## amorphous InGaZnO4, O atom (bonded to 3 In and 1 Zn; 2.95 Å from the defect) at an O vacancy holding one H (charge -1; as H on metal; the missing O was bonded to 1 In, 1 Ga and 1 Zn; nearest metals Zn at 2.0 Å, In at 2.1 Å, Ga at 2.2 Å, Ga at 2.6 Å and Ga at 2.9 Å)
r²SCAN results
remark: not checked against measurements; a learned potential made the glass; it may ionize in a larger cell; metals trap two of the electrons, and in HSE06 such forms are almost never as stable as charge +1; without the cell's charged background, about 0.2 eV higher per unit of positive charge; with the core hole its sign may differ
initial-state O 1s binding-energy shift (relative to its element's mean in the defect-free film): -0.47 eV
initial-state O 1s binding-energy shift (relative to the same atom without the defect): 0.01 eV